monoclinic Rb2H2S (space group C2/c, no. 15) by SevenNet-l3i5+D3(BJ) (machine-learned potential) => volume 22.1 Å³/atom
In7P6Sb (space group R3m) by HISS => volume 26.4 Å³/atom
trigonal HfZnN2 (space group P3m1, no. 156), +3% uniaxial strain along [0001] by GGA-PBEsol => volume 12.1 Å³/atom
Sc3SiN (space group P4/mbm) by DFT-LDA => volume 15.5 Å³/atom